H2FePO5 (C2/c, monoclinic), substitutional nickel on the iron site (Ni_Fe), 1/4 substitution by DFT-PBEsol (remark: not the ground state; doubtful: the cell isn't fully relaxed) → net spin moment of the cell 16 μB, largest spin moment on one atom 3.893 μB